We ran HSE06@PBE on the (110) surface of BN (F-43m) (7.7 Å film) and found that its electron affinity is 3.58 eV. As measured, BN (cubic, F-43m) has an electron affinity of -0.3 eV.
When the rhombohedral ZnHgSeTe (112̄0) surface (R3m) (d_slab = 8.6 Å) is calculated with DFT (PBEsol), the electron affinity is 4.13 eV.